Sc2Ti3Ir (space group R-3m, rhombohedral) was studied in PBEsol, where its energy of formation equals -0.31 eV/atom. Ti3SnN2 (space group P6_3/mmc, hexagonal) was studied in PBEsol, where its density of states within about 0.4 eV of the Fermi level equals 0.562 states/eV per atom, its shear modulus (Hill average) equals 98.13 GPa, its Young's modulus (Hill average) equals 248.7 GPa, its elastic constant C11 equals 289.0 GPa, its elastic constant C12 equals 69.37 GPa and its elastic constant C13 equals 150.2 GPa.